Simulation summary

Q: What does rev-vdW-DF2//r²SCAN+rVV10 give for H2O2 on bare wurtzite-structured ZnO(10-10) (undissociated, 0.75 molecules/nm²)?
A: The adsorption energy (negative if bound) is -1.44 eV.

Task: estimate the B3LYP-D4/C-PCM result for the aqueous cleavage of the Si-O bond of Si(OH)2-O in the ring Si(OH)2O(SiH2O)4 (a cluster model of SiO2) by HF2⁻ with NH4⁺ (3 further explicit waters, etchant at 1 mol/L, its parts already together, associative path) (remark: this method missed its lab check).
Answer: Gibbs energy rise at 25 °C (between the two points that set ωB97M-V's barrier) 46.5 kJ/mol

Q: What does DFT (PBEsol) give for wurtzite GaN with Ca on 8.33% of the cation sites and Ti on 8.33% of the cation sites ((0001) film at -2% biaxial strain, one quasi-random Ga40Ca4Ti4N48 cell, uniform polarization reversal through the layered hexagonal structure) (remark: the same calculation in r2SCAN+rVV10 missed its lab check; real films switch at far lower fields)?
A: The intrinsic coercive field from the path's steepest slope (forward) is 42.4 MV/cm and the intrinsic coercive field from the path's steepest slope (backward) is 42.5 MV/cm.

Q: What does RPBE//rev-vdW-DF2 give for the reaction MoO2F2* → MoO2F* + F* on Mo(110) precovered with 14.3 Zn per nm² (1.12 nm² cell)?
A: The activation barrier from the adsorbed reactant is 0.51 eV, the energy of the transition state relative to the gas-phase reactant is 0.55 eV and the energy of the transition state less that on the clean surface, both relative to the gas is 2.58 eV.

Task: estimate the r2SCAN meta-GGA result for an O atom (neighbours Zn at 1.90 Å (which has 4 O), Ga at 1.91 Å (5 O), In at 2.16 Å (5 O); 2.44 Å from the defect) at interstitial H (charge -1; as H on metal; nearest metals In at 1.9 Å, Ga at 1.9 Å, Zn at 2.0 Å, Ga at 3.1 Å and Ga at 3.3 Å) in amorphous InGaZnO_x (In/Ga/Zn molar ratio 1/3/2) (remark: such values missed their lab check; a learned potential made the glass; usually not the lowest form at this charge).
Answer: quadrupole coupling C_Q of ¹⁷O 4.11 MHz and field-gradient asymmetry η 0.32

Task: estimate the rev-vdW-DF2 on r²SCAN+rVV10 geometries result for the reaction Al-O + H2 → Al-H + H-O of one molecule with one Al-O bond in a-LaAlO3 (reaction at Al in 4-fold O coordination, cleaving a representative 1.76 Å bond to O that is linked to 2 Al and 1 La at 113° and 125° to the cleaved bond) (remark: barely checked against measurements; a learned potential made the glass; other bonds change too; probably about 0.2 eV too low, to judge by coupled cluster on molecules; the search is unsure in glasses with a metal; the attacked bond doesn't fully break).
Answer: transition-state energy (relative to the free gas and the empty glass) 2.25 eV

Q: What does CCSD(T)//ωB97X-D3(BJ) give for gaseous Si(NMe2)2(OMe) (name: bis(dimethylamido)(methoxo)silicon) (remark: not checked against measurements)?
A: The vertical ionization energy is 6.70 eV, the adiabatic ionization energy is 5.25 eV, the vertical electron affinity is 0.32 eV, the adiabatic electron affinity is 1.11 eV and the anion vertical detachment energy is 2.00 eV.

Task: estimate the ωB97X-D3(BJ) result for the addition reaction OsO4 + CH3OH → OsO3(CH3O)(OH) in the gas phase.
Answer: reaction entropy at 298 K and 1 bar -154.7 J/(mol K) and zero-point contribution to the reaction enthalpy 7.1 kJ/mol

Task: estimate the r2SCAN meta-GGA result for an O atom (bonded to 3 In and 1 Zn at 1.89 to 2.53 Å) in a-In-Zn-O (cation ratio In:Zn = 2:1) (quenched sample no. 7, free of defects) (remark: such values missed their lab check; a learned potential made the glass).
Answer: quadrupole coupling C_Q of ¹⁷O -2.03 MHz and field-gradient asymmetry η 0.76

Q: What does ωB97M-V/C-PCM//B3LYP-D4 give for the aqueous-phase germanium–silicon bond oxidation of Ge(OSiH3)(SiH3)2-SiH3 (a model cluster for SiGe covered by its native oxide) with H2O2 as the oxidant (stepwise oxidative pathway, 1 M etchant, 3 added explicit waters) (remark: this method missed its lab check; ωB97M-V's barriers for Ge and SiGe are far above those from measured etch rates)?
A: The log10 of the Eyring rate per bond in s⁻¹ (25 °C, 1 mol/L of etchant) is -5.2.

Task: estimate the r2SCAN meta-GGA result for an O atom (bonded to 3 In and 1 Ga at 2.00 to 2.24 Å) (the lower in coupling of 2 such) in a-In-Ga-O (cation ratio In:Ga = 2:1) (quenched sample no. 3, free of defects) (remark: such values missed their lab check; a learned potential made the glass).
Answer: quadrupole coupling C_Q of ¹⁷O -1.90 MHz and field-gradient asymmetry η 0.23

Q: What does r²SCAN+rVV10 give for the band of the C-O stretch of O bonded to C and Ir (mixed with the C-C stretch of CH bonded to two C; the higher in wavenumber of 2 such; 2 modes per cell) at the reacting site after the step Si-H* + Ir(acac)3 → Si-Ir(acac)2* + Hacac on Si(100)-(2×1), with one H on each dimer atom (1.2 nm² cell) (remark: the product may have lower forms)?
A: The harmonic wavenumber (intensity-weighted mean) is 1566 cm-1 and the harmonic wavenumber with D in place of H is 1548 cm-1.

Q: What does r2SCAN meta-GGA give for an In atom (bonded to 5 O; to 6 O without the defect; 3.36 Å from the defect) at interstitial H (charge -1; as a hydroxyl; nearest metals Ga at 2.4 Å, In at 2.5 Å, Ga at 2.5 Å, Zn at 2.6 Å and Zn at 2.6 Å) in amorphous InGaZnO_x (In/Ga/Zn molar ratio 5/1/6) (remark: such values missed their lab check, which had only other elements; a learned potential made the glass; it may ionize in a larger cell; metals trap two of the electrons, and in HSE06 such forms are almost never as stable as charge +1; includes a lasting rearrangement of the glass)?
A: The quadrupole coupling C_Q of ¹¹⁵In is 182 MHz and the field-gradient asymmetry η is 0.41.

Q: What does DD-PBE0 on HSE06 geometries give for Co on B's site in BN in F-43m (charge 0, spin 1, about Cs symmetry, nucleus: B with 4 N at 1.51 to 1.57 Å, 2.63 Å from the atom with the most spin)?
A: The isotropic ¹¹B hyperfine coupling a is 1.20 MHz, the axial ¹¹B hyperfine coupling b (A∥ = a + 2b) is 1.10 MHz, the quadrupole coupling eQVzz/h of ¹¹B is 0.24 MHz and the net spin on the atom (in its Voronoi cell) is 0.008 electrons.

Q: What does r²SCAN ΔSCF on r²SCAN+rVV10 geometries give for a surface Hf atom (bonded to 3 O and 4 F, and to S of the adsorbate; 2.1 Å below the adsorbate-free surface's top heavy atom) beside intact adsorbed BuSH on fluorinated (-111) facet of m-HfO2 (θ_F = 18.3 nm⁻²) (coverage 0.76 × 10¹⁴ cm⁻²) (remark: its lab check passed, but had no case like this; the surface is metastable, as it has a lower form; a bond of the surface opens; less sure for a transition metal in a compound)?
A: The initial-state part of the Hf 4f7/2 shift (relative to the substrate's own line) is 0.76 eV.

Q: What does detailed balance with unit sticking on rev-vdW-DF2 give for cyclo[C(CH2CH3)CH2CH2CH2CH]* on Al-terminated Ni2Al3(10-11) (remark: this method missed its lab check on binding energies)?
A: The log10 of the desorption rate constant in s⁻¹ (200 °C) is 1.5, the log10 of the desorption rate constant in s⁻¹ (300 °C) is 4.4 and the log10 of the desorption rate constant in s⁻¹ (400 °C) is 6.4.